[HSE06+D3] triclinic C4Br4S3 (space group No. 2) (remark: doubtful): hole effective mass (harmonic mean over directions) = 3.398 mₑ
[DFT (PBEsol)] rock-salt NaCl, under biaxial strain of +2.25% in the (110) plane, other dimensions fixed: hole effective mass (harmonic mean over directions) = 1.427 mₑ, E(ε) − E(0) = 3.983 meV/atom, ⟨σ∥⟩ (tension positive) = 1.226 GPa
[r²SCAN+rVV10] rhombohedral SnGe4Se4Te (space group No. 160): hole effective mass (harmonic mean over directions) = 0.373 mₑ
[r²SCAN+rVV10] orthorhombic Mg2C3 (space group No. 58) (remark: doubtful): hole effective mass (harmonic mean over directions) = 1.238 mₑ
[SCAN+rVV10] trigonal Hf2Sn3S6Se4 (space group No. 156), under 2 GPa: hole effective mass (harmonic mean over directions) = 0.338 mₑ
[DFT (PBEsol)] cubic LiTiRhGe (space group No. 216) (remark: doubtful): hole effective mass (harmonic mean over directions) = 1.054 mₑ
[DFT (PBEsol)] triclinic Ba3SrW2O6F8 (space group No. 1) (remark: doubtful): hole effective mass (harmonic mean over directions) = 2.445 mₑ
[rev-vdW-DF2] tetragonal Bi3Se3O2 (space group No. 139) (remark: doubtful: the gap is so narrow that the bands may be inverted): hole effective mass (harmonic mean over directions) = 0.774 mₑ
[HSE06+D3] alpha-KrF2, under 2 GPa (remark: doubtful): hole effective mass (harmonic mean over directions) = 2.660 mₑ
[mBJ] monoclinic LaYTa2O8 (space group No. 5): hole effective mass (harmonic mean over directions) = 2.352 mₑ
[TASK] tetragonal KSrAs (space group No. 129): hole effective mass (harmonic mean over directions) = 1.223 mₑ, median optical excitation energy = 5.473 eV
[r²SCAN+D3(BJ)] WSSe (space group P-6m2), -0.5% biaxial strain in the (0001) plane: hole effective mass (harmonic mean over directions) = 0.731 mₑ, E(ε) − E(0) = 0.885 meV/atom, ⟨σ∥⟩ (tension positive) = -1.409 GPa
[DFT (r2SCAN)] monoclinic YSO (space group No. 8): hole effective mass (harmonic mean over directions) = 1.296 mₑ
[HLE16] C5H8BrIN2OTe (space group P-1) (remark: doubtful): hole effective mass (harmonic mean over directions) = 4.551 mₑ
[DFT (r2SCAN)] rhombohedral BeZn4Se4Te (space group No. 160): hole effective mass (harmonic mean over directions) = 0.349 mₑ
[LAK] tetragonal Pb2Sn2Se3Te (space group No. 99): hole effective mass (harmonic mean over directions) = 0.227 mₑ